Hf3Zr2Ni2 in C2/m, (10-1) surface, no spin
functional: r2SCAN
surface energy σ: 1.87 J/m²

hexagonal titanium diboride
functional: r2SCAN
crystal density: 4.52 g/cm3
energy above the lowest-energy combination of other phases: -258 meV/atom
cohesive energy: 6.80 eV/atom
total density of states (TDOS) at E_F: 0.12 per eV per atom
experiment: density 4.5 g/cm³ (hexagonal, hP3), cohesive energy 445 kcal/mol (derived from the formation enthalpy)

CaLaNi in Cmcm
functional: r2SCAN
bulk modulus B: 31 GPa

VF3 in R-3c
functional: HSE06
largest local moment: 1.54 μ_B
spontaneous magnetization: 0.00 T
lowest energy among non-FM spin configurations, referenced to FM: -5 meV per magnetic atom

Tl3SiTe3 in No. 2
functional: r²SCAN+rVV10
crystal density: 7.29 g/cm3
energy above the lowest-energy combination of other phases: -28 meV/atom
cohesive energy: 3.08 eV/atom
experiment: density 7.37 g/cm³ (triclinic, X-ray density from lattice parameters)

antiperovskite tetramanganese nitride in No. 221
functional: r2SCAN
remark: not an altermagnet
maximum spin polarization of the current over all directions: 0.00 %
maximum altermagnetic spin splitting: 0.00 eV
mean altermagnetic spin-splitting energy ⟨ΔE⟩: 0.000 eV

(100)-oriented Sr2SnS4 surface in No. 40
functional: r²SCAN+rVV10
surface energy σ: 0.59 J/m²

MoRu in Cmmm
functional: r2SCAN
net magnetic moment μ: 0.00 μ_B/atom

alpha-calcium dihydride
functional: r2SCAN
bulk modulus B: 49 GPa

scandium orthoaluminate perovskite
functional: diffusion Monte Carlo on cohesion (with LDA's fixed nodes, against r²SCAN)
change in cohesive energy on going from DFT to diffusion QMC: -0.10 eV/atom

CaCd2Sb2 in No. 164
functional: r²SCAN+rVV10
formation energy: -0.58 eV/atom

Hf5Ge3 in No. 193
functional: r2SCAN
bulk modulus B: 141 GPa

orthorhombic calcium hafnium oxide
functional: r2SCAN
net magnetic moment μ: 0.00 μ_B/atom

zinc-blende boron nitride
functional: diffusion Monte Carlo on cohesion (with LDA's fixed nodes, against r²SCAN)
change in cohesive energy on going from DFT to diffusion QMC: 0.03 eV/atom

MgBeSe2 in No. 122
functional: derived from diffusion Monte Carlo on cohesion (with LDA's fixed nodes) and from the RPA on formation and cohesion (on r²SCAN's orbitals)
cohesive-energy deficit in the random-phase approximation (RPA): 0.16 eV/atom

Ca3LaCr2Ti2O12 in No. 6
functional: r²SCAN+U
formation energy: -3.18 eV/atom